Computed values

RbTaCl6 in C2/c was studied in G₀W₀@r2SCAN, where its calculated difference between the direct and fundamental G0W0 band gaps without excitonic effects equals 0.00 eV.

InRbBr2 in #62 was studied in G₀W₀@r2SCAN, where its calculated difference between the direct and fundamental G0W0 band gaps without excitonic effects equals 0.32 eV.

Within G₀W₀@r2SCAN, NaRbO in #129 is found to have a calculated difference between the direct and fundamental G0W0 band gaps without excitonic effects of 0.13 eV.

Cs2S2 in #71 was studied in G₀W₀@r2SCAN, where its calculated difference between the direct and fundamental G0W0 band gaps without excitonic effects equals 0.20 eV.

Within G₀W₀@r2SCAN, antifluorite Na2Se is found to have a calculated difference between the direct and fundamental G0W0 band gaps without excitonic effects of 0.00 eV.

Within G₀W₀@r2SCAN, BaLiF3 in #221 is found to have a calculated difference between the direct and fundamental G0W0 band gaps without excitonic effects of 0.00 eV.

Within G₀W₀@r2SCAN, Zn2KPS in #107 is found to have a calculated difference between the direct and fundamental G0W0 band gaps without excitonic effects of 0.07 eV.

CaTiO3 in R-3 was studied in G₀W₀@r2SCAN, where its calculated difference between the direct and fundamental G0W0 band gaps without excitonic effects equals 0.00 eV.

vacancy-ordered double perovskite ZrCs2Br6 was studied in G₀W₀@r2SCAN, where its calculated difference between the direct and fundamental G0W0 band gaps without excitonic effects equals 0.02 eV.

TaNa3S4 in #215 was studied in G₀W₀@r2SCAN, where its calculated difference between the direct and fundamental G0W0 band gaps without excitonic effects equals 0.11 eV.

scheelite-type TcRbO4 was studied in G₀W₀@r2SCAN, where its calculated difference between the direct and fundamental G0W0 band gaps without excitonic effects equals 0.00 eV.

Within G₀W₀@r2SCAN, Cs2HBr in #123 is found to have a calculated difference between the direct and fundamental G0W0 band gaps without excitonic effects of 0.41 eV.

GeSi2O6 in #122 was studied in G₀W₀@r2SCAN, where its calculated difference between the direct and fundamental G0W0 band gaps without excitonic effects equals 0.00 eV.

Within G₀W₀@r2SCAN, AlCsI4 in #82 is found to have a calculated difference between the direct and fundamental G0W0 band gaps without excitonic effects of 0.17 eV.

Within G₀W₀@r2SCAN, SiHS in #43 is found to have a calculated difference between the direct and fundamental G0W0 band gaps without excitonic effects of 0.07 eV.

Within G₀W₀@r2SCAN, Al2YLuO6 in #31 is found to have a calculated difference between the direct and fundamental G0W0 band gaps without excitonic effects of 0.05 eV.

Within G₀W₀@r2SCAN, AlLi3P2 in #72 is found to have a calculated difference between the direct and fundamental G0W0 band gaps without excitonic effects of 0.26 eV.

Within G₀W₀@r2SCAN, B2 RbCl is found to have a calculated difference between the direct and fundamental G0W0 band gaps without excitonic effects of 0.09 eV.

Within G₀W₀@r2SCAN, orthorhombic K3SbS4 is found to have a calculated difference between the direct and fundamental G0W0 band gaps without excitonic effects of 0.00 eV.

Within G₀W₀@r2SCAN, TiLi2Cs2O4 in #2 is found to have a calculated difference between the direct and fundamental G0W0 band gaps without excitonic effects of 0.12 eV.

NbICl3 in #44 was studied in G₀W₀@r2SCAN, where its calculated difference between the direct and fundamental G0W0 band gaps without excitonic effects equals 0.00 eV.

Within G₀W₀@r2SCAN, CsPH2 in #63 is found to have a calculated difference between the direct and fundamental G0W0 band gaps without excitonic effects of 0.30 eV.

K4SeS2 in #166 was studied in G₀W₀@r2SCAN, where its calculated difference between the direct and fundamental G0W0 band gaps without excitonic effects equals 0.00 eV.

SnK2Ge2O7 in #15 was studied in G₀W₀@r2SCAN, where its calculated difference between the direct and fundamental G0W0 band gaps without excitonic effects equals 0.00 eV.